With DFT (r2SCAN), we obtain for P42/nmc tetragonal ZrO2 containing 6.25% lanthanum and 6.25% tantalum on the metal sites (εxx = εyy = -2% referred to the polar phase's (001) plane, this phase's own lowest-energy orientation, one SQS realization, Zr28La2Ta2O64) (remark: not checked against measurements) a length of the longest pseudocubic cell edge of 5.272 angstrom.